ZrSnS4 (Pmc21), sheet, 1 layer
functional: r2SCAN+D3(BJ)
calculated smallest direct gap: 1.266 eV

Ni6V6O19Cl2 (P1, triclinic), middle pair
functional: r2SCAN+rVV10
remark: doubtful: it includes the strain energy of another functional's geometry
pair binding energy (negative = bound): -0.621 eV